rock-salt BaO with 4 Ca for Ba in 16 formula units (one quasi-random cell, stress-free, space group P1, pseudocubic axes a ≤ b ≤ c) was studied in PBEsol on r²SCAN+rVV10 geometries (remark: not checked against measurements), where its average barium Born charge along a equals 2.75 e, its mean barium dynamical effective charge along the b axis equals 2.74 e, its mean Born effective charge Z*cc of Ba equals 2.77 e, its average calcium Born charge along a equals 2.39 e, its mean calcium dynamical effective charge along the b axis equals 2.33 e and its mean Born effective charge Z*cc of Ca equals 2.28 e.
perovskite BaTiO3 with 1 Ba replaced by Na and 1 Ti by Ta in a supercell of 8 formula units (one fully relaxed SQS supercell, Cm symmetry, apc ≤ bpc ≤ cpc) was studied in PBEsol on r²SCAN+rVV10 geometries (remark: not checked against measurements), where its average barium Born charge along a equals 2.78 e, its mean barium dynamical effective charge along the b axis equals 2.78 e, its mean Born effective charge Z*cc of Ba equals 2.77 e, its average sodium Born charge along a equals 1.20 e, its mean sodium dynamical effective charge along the b axis equals 1.20 e and its mean Born effective charge Z*cc of Na equals 1.23 e.
Within PBEsol on r²SCAN+rVV10 geometries, perovskite BaZrO3 with 1 Ba replaced by Na and 1 O by F in a supercell of 8 formula units (lowest-energy supercell configuration found, free of stress, orthorhombic Amm2, pseudocubic cell edges a ≤ b ≤ c) (remark: not checked against measurements) is found to have an average barium Born charge along a of 2.69 e, a mean barium dynamical effective charge along the b axis of 2.69 e, a mean Born effective charge Z*cc of Ba of 2.77 e, an average sodium Born charge along a of 1.24 e, a mean sodium dynamical effective charge along the b axis of 1.24 e and a mean Born effective charge Z*cc of Na of 1.21 e.